When P substituting for Se (4-fold site) in CsCeCdSe3 [Cmcm] (1 in 18) is calculated with PBEsol, the lattice constant a is 4.348 Å, the lattice constant b is 15.73 Å, the lattice constant c is 11.18 Å, the mean distance from the doped site to its 4 nearest neighbours is 2.697 Å and the change in volume per atom is -1.339 %.
When the (010) face of Ca2In [#62] (8.0-Å-thick slab) is calculated with PET-MAD-S 1.6 (machine-learned potential), the surface energy is 0.74 J/m².